Computed values

stibnite (Sb2S3), two-dimensional structure, 2 layers | DFT-LDA | CBM effective mass: 0.25 m_0
Cs2SnCl2I2 (I4/mmm, no. 139) | r2SCAN meta-GGA | CBM effective mass: 0.28 m_0
Pb2FeTaO6 (I4/m, no. 87) | rMS-RPBEl (remark: not the ground state; doubtful) | CBM effective mass: 0.92 m_0
Hg2Mg3ZnSSe5 (Cm) | DFT (PBEsol) | CBM effective mass: 0.11 m_0